Computed values

formula  space group  system  functional  remark  ΔE$_{sub}$ [eV]
hexagonal LiCdC$_{12}$  P6/mmm  indium dopant on a cadmium site, 1 out of 4  vdW-DF-cx  doubtful: it includes the strain energy of another functional's geometry  -0.1
MgZnSn2O6  R3  Bi substituting for Sn (site 2 of 2), 1 in 8  RPBE  doubtful: it includes the strain energy of another functional's geometry  2.5